1. otherwise H-covered Si(110), reaction Ge2H6(g) → GeH3* + GeH3* (dissociative adsorption) at two bonded surface atoms (bare Si and bare Si), 1.25 nm² cell: transition-state theory on HSE06-D3(BJ)//r²SCAN+rVV10 (remark: r2SCAN+rVV10 missed its lab check on barriers) log rate (base 10, s⁻¹ per free site) with the gas at 1 Torr as the initial state, at 400 °C 3.2, log rate (base 10, s⁻¹ per free site) with the gas at 1 Torr as the initial state, at 600 °C 2.9, log rate (base 10, s⁻¹ per free site) with the gas at 1 Torr as the initial state, at 800 °C 2.7, log rate (base 10, s⁻¹ per free site) with the gas at 1 Torr as the initial state, at 1000 °C 2.7, log10 k_ads→TS (k in s⁻¹) at 400 °C 9.6, log10 k_ads→TS (k in s⁻¹) at 600 °C 10.4
2. amorphous SiO2 with 4.1 OH per nm², reaction O-H* + Si(nPr)Cl3 → O-Si(nPr)Cl2* + HCl (first ligand exchange), 1.45 nm² cell: transition-state theory on r²SCAN+rVV10 (remark: this method missed its lab check on barriers; a higher saddle may lie on the way; one patch of a glass that a learned potential made) log rate (base 10, s⁻¹ per free site) with the gas at 1 Torr as the initial state, at 100 °C -8.0, log rate (base 10, s⁻¹ per free site) with the gas at 1 Torr as the initial state, at 200 °C -6.6, log rate (base 10, s⁻¹ per free site) with the gas at 1 Torr as the initial state, at 300 °C -5.6, log rate (base 10, s⁻¹ per free site) with the gas at 1 Torr as the initial state, at 400 °C -5.0, log10 k_ads→TS (k in s⁻¹) at 100 °C -5.1, log10 k_ads→TS (k in s⁻¹) at 200 °C -1.6